DFT results

amorphous HfO2 with 6.7 OH per nm², C atom (in C4H10AlO; bonded to 3 H and C; one of 2 alike) of the adsorbed product of the step O-H* + AlMe2(OiPr) → O-AlMe(OiPr)* + CH4, coverage 0.84 per nm² / r2SCAN+rVV10 (remark: one small patch, and a learned potential made the glass; the product may have lower forms) / C–H bond length: 1.09 Å / internuclear distance of the carbon-carbon bond: 1.52 Å / vertical offset Δz from the highest non-H atom of the pre-adsorption surface: 1.2 Å
amorphous SiO2 with 4.1 OH per nm², band of the antisymmetric Si-O stretch of OH bonded to Si (mixed with the bend of OH bonded to Si; Si-O stretch of OH bonded to Si; one mode per cell), 1.5 nm² cell / HSE06-D3(BJ) (remark: such values missed their lab check in r2SCAN+rVV10; one small patch, and a learned potential made the glass) / harmonic frequency: 1053 1/cm